Relaxed structures from a DFT study of Cu substituting for Si at the Σ9 (221)[1-10] symmetric tilt grain boundary in fluorite CoSi2

They can include metastable forms and reference structures, such as a clean host or a free molecule. Learned potentials proposed many of the starting structures, and made any amorphous part.

A periodic cell (Co84CuSi167), relaxed in r2SCAN with the first 42 atoms held:
252
Lattice="11.276 0 0 0 11.276 0 0 0 24.9794" pbc="T T T"
Si 0.94 6.16 0.242
Si 4.698 6.16 0.242
Si 8.457 6.16 0.242
Co 2.819 4.987 0.597
Co 6.578 4.987 0.597
Co 10.336 4.987 0.597
Si 0.94 3.656 0.816
Si 4.698 3.656 0.816
Si 8.457 3.656 0.816
Si 2.819 9.243 1.074
Si 6.578 9.243 1.074
Si 10.336 9.243 1.074
Co 0.94 8.095 1.354
Co 4.698 8.095 1.354
Co 8.457 8.095 1.354
Si 2.819 6.859 1.876
Si 6.578 6.859 1.876
Si 10.336 6.859 1.876
Si 0.94 1.265 1.994
Si 4.698 1.265 1.994
Si 8.457 1.265 1.994
Si 0.94 6.903 22.986
Si 4.698 6.903 22.986
Si 8.457 6.903 22.986
Si 2.819 1.221 23.104
Si 6.578 1.221 23.104
Si 10.336 1.221 23.104
Co 0.94 2.457 23.626
Co 4.698 2.457 23.626
Co 8.457 2.457 23.626
Si 2.819 3.605 23.905
Si 6.578 3.605 23.905
Si 10.336 3.605 23.905
Si 0.94 9.294 24.164
Si 4.698 9.294 24.164
Si 8.457 9.294 24.164
Co 2.819 10.625 24.382
Co 6.578 10.625 24.382
Co 10.336 10.625 24.382
Si 0.94 0.522 24.738
Si 4.698 0.522 24.738
Si 8.457 0.522 24.738
Co 2.82 0.001 2.104
Co 6.581 0.003 2.1
Co 10.335 0.004 2.1
Si 2.819 4.379 2.748
Si 6.577 4.381 2.749
Si 10.337 4.381 2.749
Si 0.938 9.986 2.711
Si 4.702 9.986 2.71
Si 8.458 9.981 2.717
Co 0.941 3.133 3.113
Co 4.699 3.133 3.113
Co 8.458 3.134 3.111
Si 2.82 1.868 3.577
Si 6.579 1.869 3.574
Si 10.337 1.869 3.574
Si 0.938 7.495 3.613
Si 4.703 7.495 3.613
Si 8.458 7.493 3.615
Co 2.82 6.262 4.071
Co 6.579 6.261 4.075
Co 10.337 6.262 4.075
Si 2.822 10.662 4.409
Si 6.585 10.66 4.406
Si 10.335 10.66 4.406
Si 0.941 4.998 4.506
Si 4.7 4.998 4.506
Si 8.458 5 4.502
Co 0.936 9.415 4.872
Co 4.709 9.415 4.872
Co 8.461 9.405 4.884
Si 2.822 8.172 5.343
Si 0.944 2.521 5.362
Si 4.703 2.521 5.362
Si 8.462 2.519 5.358
Si 6.581 8.147 5.39
Si 10.34 8.147 5.39
Co 2.824 1.254 5.767
Co 6.583 1.252 5.762
Co 10.341 1.252 5.761
Si 0.945 11.274 6.22
Si 4.704 11.274 6.221
Si 8.462 11.273 6.22
Si 2.825 5.611 6.265
Si 6.578 5.627 6.273
Si 10.347 5.628 6.273
Co 0.943 4.374 6.737
Co 4.706 4.374 6.737
Co 8.463 4.375 6.726
Si 2.824 3.104 7.129
Si 6.584 3.103 7.13
Si 10.342 3.103 7.13
Si 8.464 8.743 7.099
Si 0.94 8.762 7.088
Si 4.712 8.761 7.089
Co 2.826 7.526 7.49
Co 6.579 7.489 7.608
Co 10.35 7.489 7.608
Si 2.83 0.625 7.997
Si 6.587 0.613 7.982
Si 10.348 0.614 7.982
Si 0.979 6.249 8.129
Si 4.676 6.249 8.128
Si 8.465 6.243 8.08
Co 0.954 10.634 8.416
Co 4.705 10.634 8.416
Co 8.468 10.626 8.412
Si 8.467 3.744 8.904
Si 0.931 3.753 8.923
Si 4.727 3.753 8.923
Si 2.83 9.364 8.895
Si 6.586 9.404 8.871
Si 10.349 9.405 8.87
Co 2.83 2.516 9.377
Co 6.597 2.47 9.372
Co 10.339 2.47 9.372
Si 0.958 1.248 9.735
Si 4.701 1.247 9.735
Si 8.468 1.222 9.744
Cu 2.83 6.886 9.759
Si 6.592 6.913 9.772
Si 10.344 6.913 9.772
Si 2.829 4.432 10.44
Co 8.467 5.617 10.392
Si 6.624 4.319 10.502
Si 10.31 4.319 10.502
Co 0.855 5.567 10.479
Co 4.803 5.568 10.479
Si 8.47 10.036 10.613
Si 0.952 10.056 10.616
Si 4.713 10.055 10.616
Co 6.584 8.804 11.122
Co 10.358 8.805 11.121
Co 2.833 8.868 11.198
Si 0.983 7.659 11.378
Si 4.683 7.658 11.379
Si 8.471 7.662 11.41
Si 2.833 2.005 11.676
Si 6.6 1.961 11.681
Si 10.34 1.962 11.68
Co 8.47 0.625 11.901
Co 0.952 0.658 11.891
Co 4.712 0.657 11.891
Si 6.581 10.737 12.242
Si 10.359 10.737 12.242
Si 2.832 10.782 12.263
Si 2.84 5.109 12.69
Si 6.582 5.123 12.709
Si 10.373 5.123 12.708
Co 0.963 6.298 13.084
Co 4.713 6.298 13.085
Co 8.476 6.284 13.083
Si 2.837 7.618 13.319
Si 6.59 7.623 13.298
Si 10.358 7.623 13.297
Si 0.96 2.041 13.562
Si 4.712 2.041 13.562
Si 8.474 2.028 13.561
Co 2.836 3.193 13.847
Co 6.595 3.185 13.833
Co 10.352 3.186 13.834
Si 0.955 4.425 14.359
Si 4.714 4.425 14.36
Si 8.472 4.418 14.359
Si 2.834 10.01 14.489
Si 6.593 10.02 14.483
Si 10.351 10.02 14.483
Co 0.96 0.003 14.591
Co 4.707 0.003 14.592
Co 8.471 0.005 14.614
Si 2.833 1.303 15.207
Si 6.59 1.299 15.204
Si 10.351 1.299 15.204
Si 0.957 6.899 15.234
Si 4.711 6.899 15.235
Si 8.472 6.896 15.229
Co 2.833 8.147 15.613
Co 6.593 8.145 15.597
Co 10.349 8.145 15.597
Si 2.833 3.782 16.104
Si 6.591 3.78 16.096
Si 10.35 3.78 16.096
Si 0.95 9.41 16.064
Si 4.713 9.409 16.064
Si 8.47 9.408 16.065
Co 0.952 5.013 16.561
Co 4.712 5.013 16.561
Co 8.47 5.012 16.559
Si 0.952 0.619 16.9
Si 4.709 0.619 16.9
Si 8.469 0.62 16.905
Si 2.831 6.275 16.992
Si 6.591 6.277 16.988
Si 10.347 6.277 16.988
Co 2.829 1.869 17.377
Co 6.586 1.87 17.374
Co 10.348 1.87 17.374
Si 6.588 8.753 17.846
Si 10.345 8.753 17.845
Si 0.95 3.128 17.879
Si 4.707 3.128 17.879
Si 8.467 3.127 17.876
Si 2.828 8.756 17.854
Co 0.947 10.022 18.253
Co 4.708 10.022 18.253
Co 8.465 10.02 18.255
Si 6.586 0 18.71
Si 10.343 0 18.71
Si 2.826 11.274 18.711
Si 0.947 5.645 18.757
Si 4.707 5.645 18.757
Si 8.465 5.644 18.755
Co 2.826 6.897 19.216
Co 6.585 6.898 19.214
Co 10.343 6.898 19.214
Si 2.825 2.517 19.592
Si 6.584 2.516 19.59
Si 10.342 2.516 19.59
Si 0.945 8.166 19.621
Si 4.705 8.166 19.621
Si 8.463 8.165 19.622
Co 0.944 3.776 20.096
Co 4.704 3.776 20.096
Co 8.462 3.776 20.094
Si 0.943 10.642 20.478
Si 4.702 10.642 20.478
Si 8.46 10.642 20.478
Si 2.823 5.026 20.568
Si 6.582 5.026 20.567
Si 10.34 5.026 20.567
Co 2.822 0.629 20.907
Co 6.581 0.63 20.906
Co 10.339 0.63 20.906
Si 0.941 1.861 21.364
Si 4.7 1.861 21.364
Si 8.459 1.862 21.364
Si 2.821 7.509 21.405
Si 6.58 7.509 21.404
Si 10.339 7.509 21.404
Co 0.941 8.774 21.868
Co 4.7 8.773 21.868
Co 8.458 8.773 21.869
Si 2.82 10.021 22.232
Si 6.578 10.022 22.232
Si 10.337 10.022 22.232
Si 0.941 4.345 22.263
Si 4.7 4.345 22.263
Si 8.459 4.345 22.262
Co 2.82 5.64 22.875
Co 6.579 5.641 22.876
Co 10.337 5.641 22.876

A periodic cell (Co84CuSi167), relaxed in r2SCAN with the first 42 atoms held:
252
Lattice="11.276 0 0 0 11.276 0 0 0 24.9794" pbc="T T T"
Si 0.94 6.16 0.242
Si 4.698 6.16 0.242
Si 8.457 6.16 0.242
Co 2.819 4.987 0.597
Co 6.578 4.987 0.597
Co 10.336 4.987 0.597
Si 0.94 3.656 0.816
Si 4.698 3.656 0.816
Si 8.457 3.656 0.816
Si 2.819 9.243 1.074
Si 6.578 9.243 1.074
Si 10.336 9.243 1.074
Co 0.94 8.095 1.354
Co 4.698 8.095 1.354
Co 8.457 8.095 1.354
Si 2.819 6.859 1.876
Si 6.578 6.859 1.876
Si 10.336 6.859 1.876
Si 0.94 1.265 1.994
Si 4.698 1.265 1.994
Si 8.457 1.265 1.994
Si 0.94 6.903 22.986
Si 4.698 6.903 22.986
Si 8.457 6.903 22.986
Si 2.819 1.221 23.104
Si 6.578 1.221 23.104
Si 10.336 1.221 23.104
Co 0.94 2.457 23.626
Co 4.698 2.457 23.626
Co 8.457 2.457 23.626
Si 2.819 3.605 23.905
Si 6.578 3.605 23.905
Si 10.336 3.605 23.905
Si 0.94 9.294 24.164
Si 4.698 9.294 24.164
Si 8.457 9.294 24.164
Co 2.819 10.625 24.382
Co 6.578 10.625 24.382
Co 10.336 10.625 24.382
Si 0.94 0.522 24.738
Si 4.698 0.522 24.738
Si 8.457 0.522 24.738
Co 2.82 0.002 2.103
Co 6.579 0.001 2.104
Co 10.338 0.002 2.102
Si 2.82 4.377 2.748
Si 6.578 4.378 2.747
Si 10.336 4.377 2.748
Si 0.941 9.981 2.713
Si 4.7 9.981 2.717
Si 8.458 9.981 2.717
Co 0.941 3.131 3.115
Co 4.701 3.13 3.112
Co 8.456 3.13 3.113
Si 2.821 1.866 3.578
Si 6.579 1.861 3.582
Si 10.337 1.866 3.577
Si 0.941 7.489 3.612
Si 4.7 7.492 3.614
Si 8.459 7.492 3.614
Co 2.821 6.258 4.073
Co 6.58 6.259 4.072
Co 10.337 6.258 4.073
Si 6.582 10.65 4.412
Si 2.825 10.655 4.41
Si 10.339 10.656 4.409
Si 0.942 4.994 4.51
Si 4.701 4.993 4.501
Si 8.459 4.993 4.502
Co 0.944 9.403 4.876
Co 4.702 9.405 4.884
Co 8.463 9.405 4.884
Si 0.945 2.519 5.364
Si 4.709 2.507 5.359
Si 8.457 2.508 5.359
Si 2.823 8.143 5.383
Si 6.583 8.145 5.383
Si 10.342 8.144 5.384
Co 2.829 1.249 5.766
Co 6.584 1.232 5.774
Co 10.338 1.25 5.765
Si 0.946 0 6.201
Si 4.702 11.26 6.241
Si 8.468 11.261 6.242
Si 2.827 5.615 6.264
Si 6.585 5.613 6.266
Si 10.342 5.616 6.265
Co 0.947 4.37 6.745
Co 4.705 4.359 6.725
Co 8.466 4.36 6.727
Si 2.825 3.097 7.14
Si 6.586 3.092 7.134
Si 10.345 3.097 7.141
Si 0.948 8.746 7.084
Si 4.705 8.744 7.094
Si 8.467 8.744 7.095
Co 2.826 7.483 7.598
Co 6.587 7.488 7.593
Co 10.347 7.484 7.599
Si 2.827 0.628 7.992
Si 6.589 0.589 7.997
Si 10.351 0.628 7.991
Si 0.949 6.242 8.085
Si 4.711 6.233 8.069
Si 8.465 6.233 8.07
Co 0.952 10.64 8.38
Co 4.684 10.608 8.444
Co 8.495 10.609 8.444
Si 4.708 3.736 8.914
Si 8.469 3.736 8.915
Si 0.951 3.785 8.94
Si 2.812 9.366 8.892
Si 6.59 9.397 8.862
Si 10.367 9.367 8.892
Co 2.806 2.493 9.403
Co 6.589 2.467 9.371
Co 10.374 2.493 9.403
Si 4.702 1.231 9.743
Si 8.478 1.232 9.742
Si 0.952 1.205 9.782
Si 2.829 6.888 9.758
Si 6.589 6.896 9.758
Si 10.351 6.89 9.76
Co 4.717 5.613 10.359
Co 8.46 5.613 10.36
Si 6.589 4.341 10.495
Si 2.828 4.366 10.504
Si 10.351 4.367 10.502
Co 0.952 5.711 10.483
Si 0.952 10.003 10.503
Si 4.656 9.968 10.619
Si 8.524 9.969 10.619
Co 6.591 8.787 11.105
Co 2.664 8.659 11.204
Co 10.517 8.662 11.206
Si 4.691 7.636 11.402
Si 8.49 7.638 11.402
Si 2.803 1.917 11.662
Si 6.591 1.942 11.664
Si 10.381 1.918 11.662
Co 0.954 0.5 11.938
Co 4.713 0.597 11.879
Co 8.471 0.599 11.879
Si 2.915 10.686 12.246
Si 6.593 10.713 12.222
Si 10.269 10.688 12.246
Si 6.592 5.107 12.715
Si 2.761 5.227 12.661
Si 10.424 5.226 12.66
Co 0.954 6.649 12.873
Cu 0.955 9.331 12.895
Co 4.721 6.286 13.1
Co 8.463 6.286 13.098
Si 6.591 7.611 13.304
Si 2.905 7.638 13.392
Si 10.279 7.638 13.39
Si 0.952 2.016 13.534
Si 4.682 2.044 13.514
Si 8.501 2.046 13.513
Co 2.791 3.244 13.763
Co 6.59 3.16 13.818
Co 10.391 3.246 13.765
Si 0.953 4.561 14.246
Si 4.708 4.411 14.34
Si 8.471 4.411 14.34
Si 6.59 10.032 14.467
Co 4.691 0.014 14.575
Co 8.487 0.016 14.574
Si 2.827 10.05 14.562
Si 10.351 10.051 14.563
Co 0.951 11.272 14.66
Si 2.823 1.342 15.177
Si 6.588 1.295 15.188
Si 10.354 1.342 15.178
Si 4.721 6.904 15.248
Si 8.459 6.904 15.247
Si 0.952 6.952 15.179
Co 6.589 8.161 15.596
Co 2.855 8.159 15.655
Co 10.323 8.159 15.654
Si 2.822 3.797 16.055
Si 6.589 3.779 16.077
Si 10.356 3.797 16.055
Si 0.95 9.398 16.133
Si 4.728 9.424 16.081
Si 8.448 9.425 16.081
Co 0.95 5.05 16.472
Co 4.704 5.007 16.543
Co 8.472 5.008 16.542
Si 0.949 0.641 16.923
Si 4.702 0.632 16.89
Si 8.472 0.633 16.89
Si 2.832 6.278 16.993
Si 6.587 6.278 16.985
Si 10.342 6.278 16.993
Co 2.828 1.897 17.353
Co 6.586 1.872 17.359
Co 10.344 1.898 17.353
Si 0.947 3.171 17.843
Si 4.71 3.135 17.87
Si 8.46 3.135 17.87
Si 2.829 8.771 17.884
Si 6.586 8.763 17.853
Si 10.342 8.771 17.883
Co 0.947 10.041 18.289
Co 4.709 10.04 18.26
Co 8.46 10.041 18.259
Si 2.828 0.025 18.706
Si 6.584 0.015 18.713
Si 10.339 0.025 18.706
Si 0.948 5.644 18.715
Si 4.705 5.647 18.744
Si 8.465 5.648 18.744
Co 2.823 6.897 19.217
Co 6.584 6.901 19.209
Co 10.346 6.897 19.217
Si 2.824 2.525 19.577
Si 6.583 2.518 19.581
Si 10.342 2.525 19.577
Si 0.945 8.167 19.633
Si 4.703 8.171 19.622
Si 8.462 8.171 19.622
Co 0.944 3.786 20.076
Co 4.706 3.78 20.087
Co 8.458 3.781 20.087
Si 4.701 10.65 20.483
Si 8.46 10.65 20.483
Si 0.942 10.654 20.499
Si 2.823 5.028 20.563
Si 6.581 5.032 20.564
Si 10.339 5.028 20.563
Co 2.822 0.643 20.905
Co 6.579 0.637 20.908
Co 10.337 0.643 20.905
Si 0.941 1.875 21.357
Si 4.7 1.87 21.363
Si 8.457 1.87 21.362
Si 2.821 7.509 21.406
Si 6.58 7.51 21.401
Si 10.339 7.509 21.406
Co 0.941 8.777 21.875
Co 4.699 8.775 21.868
Co 8.459 8.775 21.868
Si 2.821 10.028 22.229
Si 6.578 10.024 22.231
Si 10.335 10.028 22.229
Si 0.941 4.346 22.253
Si 4.699 4.346 22.259
Si 8.459 4.347 22.259
Co 2.819 5.639 22.875
Co 6.579 5.641 22.875
Co 10.338 5.639 22.875

A periodic cell (Co84CuSi167), relaxed in r2SCAN with the first 42 atoms held:
252
Lattice="11.276 0 0 0 11.276 0 0 0 24.9794" pbc="T T T"
Si 0.94 6.16 0.242
Si 4.698 6.16 0.242
Si 8.457 6.16 0.242
Co 2.819 4.987 0.597
Co 6.578 4.987 0.597
Co 10.336 4.987 0.597
Si 0.94 3.656 0.816
Si 4.698 3.656 0.816
Si 8.457 3.656 0.816
Si 2.819 9.243 1.074
Si 6.578 9.243 1.074
Si 10.336 9.243 1.074
Co 0.94 8.095 1.354
Co 4.698 8.095 1.354
Co 8.457 8.095 1.354
Si 2.819 6.859 1.876
Si 6.578 6.859 1.876
Si 10.336 6.859 1.876
Si 0.94 1.265 1.994
Si 4.698 1.265 1.994
Si 8.457 1.265 1.994
Si 0.94 6.903 22.986
Si 4.698 6.903 22.986
Si 8.457 6.903 22.986
Si 2.819 1.221 23.104
Si 6.578 1.221 23.104
Si 10.336 1.221 23.104
Co 0.94 2.457 23.626
Co 4.698 2.457 23.626
Co 8.457 2.457 23.626
Si 2.819 3.605 23.905
Si 6.578 3.605 23.905
Si 10.336 3.605 23.905
Si 0.94 9.294 24.164
Si 4.698 9.294 24.164
Si 8.457 9.294 24.164
Co 2.819 10.625 24.382
Co 6.578 10.625 24.382
Co 10.336 10.625 24.382
Si 0.94 0.522 24.738
Si 4.698 0.522 24.738
Si 8.457 0.522 24.738
Co 2.82 0.002 2.099
Co 6.578 0.003 2.103
Co 10.338 0.003 2.104
Si 2.819 4.384 2.747
Si 6.579 4.385 2.749
Si 10.336 4.385 2.749
Si 0.941 9.984 2.714
Si 4.699 9.984 2.714
Si 8.458 9.984 2.716
Co 0.94 3.136 3.108
Co 4.7 3.136 3.108
Co 8.458 3.135 3.112
Si 2.821 1.872 3.566
Si 6.58 1.871 3.575
Si 10.338 1.871 3.575
Si 0.941 7.5 3.614
Si 4.7 7.501 3.614
Si 8.458 7.504 3.616
Co 2.821 6.268 4.071
Co 6.58 6.271 4.072
Co 10.337 6.271 4.072
Si 2.822 10.661 4.405
Si 6.581 10.665 4.411
Si 10.34 10.665 4.411
Si 0.94 5.006 4.492
Si 4.702 5.006 4.493
Si 8.459 5.007 4.496
Co 0.944 9.413 4.88
Co 4.703 9.414 4.88
Co 8.461 9.419 4.885
Si 0.944 2.526 5.353
Si 4.706 2.526 5.354
Si 8.463 2.527 5.36
Si 2.824 8.154 5.383
Si 6.583 8.157 5.385
Si 10.34 8.156 5.385
Co 2.825 1.258 5.747
Co 6.584 1.259 5.766
Co 10.342 1.259 5.766
Si 0.947 0.004 6.216
Si 4.705 0.005 6.217
Si 8.463 0.007 6.228
Si 2.826 5.639 6.266
Si 6.586 5.646 6.268
Si 10.341 5.645 6.268
Co 0.944 4.388 6.714
Co 4.708 4.388 6.715
Co 8.464 4.389 6.719
Si 2.826 3.123 7.095
Si 6.587 3.12 7.125
Si 10.341 3.12 7.125
Si 0.949 8.764 7.096
Si 4.705 8.765 7.096
Si 8.465 8.775 7.103
Co 2.828 7.508 7.6
Co 6.588 7.519 7.602
Co 10.343 7.518 7.602
Si 2.83 0.615 7.96
Si 6.587 0.641 7.994
Si 10.348 0.641 7.994
Si 0.945 6.263 8.065
Si 4.712 6.263 8.065
Si 8.466 6.267 8.07
Co 0.951 10.64 8.414
Co 4.709 10.641 8.415
Co 8.469 10.653 8.431
Si 0.946 3.771 8.901
Si 4.714 3.77 8.902
Si 8.468 3.783 8.909
Si 2.831 9.409 8.878
Si 6.59 9.421 8.888
Si 10.347 9.42 8.888
Co 2.83 2.492 9.285
Co 6.601 2.514 9.373
Co 10.336 2.514 9.373
Si 0.954 1.277 9.709
Si 4.707 1.278 9.711
Si 8.469 1.262 9.754
Si 2.831 6.927 9.773
Si 6.594 6.951 9.773
Si 10.344 6.951 9.773
Co 0.94 5.651 10.35
Co 4.721 5.651 10.35
Co 8.469 5.661 10.364
Si 2.83 4.384 10.452
Si 6.593 4.396 10.476
Si 10.345 4.396 10.475
Si 0.963 10.062 10.619
Si 4.704 10.062 10.619
Si 8.471 10.062 10.631
Co 2.833 8.812 11.145
Co 6.585 8.838 11.157
Co 10.358 8.839 11.158
Si 0.956 7.665 11.423
Si 4.712 7.665 11.423
Si 8.472 7.68 11.427
Si 6.584 2.007 11.68
Si 10.358 2.008 11.68
Cu 2.836 2.326 11.746
Co 0.999 0.699 11.86
Co 4.668 0.697 11.862
Co 8.471 0.652 11.909
Si 6.531 10.802 12.241
Si 10.413 10.803 12.24
Si 2.833 10.764 12.254
Si 2.836 5.008 12.741
Si 6.598 5.08 12.732
Si 10.351 5.081 12.732
Co 0.966 6.244 13.071
Co 4.705 6.243 13.07
Co 8.474 6.263 13.074
Si 2.836 7.573 13.302
Si 6.588 7.586 13.301
Si 10.358 7.587 13.301
Si 0.976 2.041 13.578
Si 4.695 2.041 13.579
Si 8.473 2.022 13.591
Co 6.593 3.171 13.875
Co 10.353 3.171 13.874
Co 2.834 3.183 14.036
Si 0.943 4.41 14.404
Si 4.724 4.41 14.404
Si 8.472 4.404 14.374
Si 2.834 9.977 14.46
Si 6.602 9.996 14.459
Si 10.342 9.997 14.459
Co 0.956 11.251 14.556
Co 4.71 11.25 14.557
Co 8.471 11.264 14.624
Si 2.832 1.248 15.238
Si 6.579 1.277 15.208
Si 10.361 1.278 15.208
Si 0.953 6.875 15.227
Si 4.715 6.875 15.226
Si 8.472 6.879 15.224
Co 2.833 8.121 15.593
Co 6.592 8.129 15.587
Co 10.35 8.13 15.588
Si 6.593 3.773 16.124
Si 10.347 3.773 16.124
Si 0.95 9.392 16.052
Si 4.713 9.392 16.052
Si 8.469 9.394 16.064
Si 2.832 3.789 16.196
Co 0.942 5.017 16.595
Co 4.72 5.017 16.595
Co 8.469 5.008 16.57
Si 0.948 0.598 16.896
Si 4.712 0.598 16.897
Si 8.468 0.606 16.907
Si 2.83 6.274 17
Si 6.596 6.276 16.996
Si 10.34 6.277 16.996
Co 2.829 1.835 17.403
Co 6.583 1.853 17.379
Co 10.35 1.853 17.379
Si 2.829 8.74 17.84
Si 6.589 8.743 17.838
Si 10.344 8.744 17.838
Si 0.949 3.112 17.89
Si 4.707 3.112 17.89
Si 8.466 3.114 17.88
Co 0.948 10.007 18.245
Co 4.707 10.007 18.245
Co 8.465 10.009 18.254
Si 2.827 11.247 18.724
Si 6.585 11.261 18.714
Si 10.344 11.261 18.713
Si 0.945 5.647 18.78
Si 4.709 5.646 18.78
Si 8.465 5.641 18.763
Co 2.826 6.895 19.224
Co 6.588 6.897 19.221
Co 10.34 6.897 19.221
Si 2.825 2.511 19.608
Si 6.584 2.509 19.594
Si 10.342 2.509 19.594
Si 0.944 8.162 19.624
Si 4.705 8.161 19.624
Si 8.462 8.162 19.627
Co 0.944 3.771 20.102
Co 4.704 3.771 20.102
Co 8.462 3.769 20.096
Si 0.943 10.634 20.474
Si 4.703 10.634 20.474
Si 8.46 10.637 20.478
Si 2.822 5.022 20.574
Si 6.583 5.022 20.57
Si 10.338 5.022 20.571
Co 2.822 0.62 20.91
Co 6.58 0.624 20.907
Co 10.339 0.623 20.907
Si 0.941 1.855 21.367
Si 4.7 1.855 21.367
Si 8.459 1.856 21.365
Si 2.822 7.509 21.408
Si 6.581 7.508 21.407
Si 10.338 7.509 21.407
Co 0.941 8.772 21.869
Co 4.701 8.772 21.87
Co 8.459 8.773 21.871
Si 2.82 10.017 22.235
Si 6.578 10.019 22.234
Si 10.337 10.019 22.234
Si 0.941 4.344 22.267
Si 4.701 4.344 22.267
Si 8.459 4.343 22.263
Co 2.82 5.64 22.877
Co 6.579 5.64 22.876
Co 10.337 5.64 22.876
